Crystal & Case & Method & Remark & E$_{sol}$(Al) w.r.t. α-Al₂O₃ and monoclinic HfO$_{2}$ [eV per Al] & Doping-induced change in the vacuum level difference (dopant-side surface minus opposite surface) [eV] \\
\hline
substrate-free HfO$_{2}$ film 6 cation layers thick, cut parallel to the (101) plane of the tetragonal P42/nmc crystal & indexed on a 3.6 × 3.6 × 5.2 Å cell, 1×2 cell, bare, doped with 2 Al for Hf and 1 O vacancy per 89 Å² cell, dopants in the second cation layer & r²SCAN+rVV10 & not checked against measurements; the doped film is only metastable & 0.340 & -0.80 \\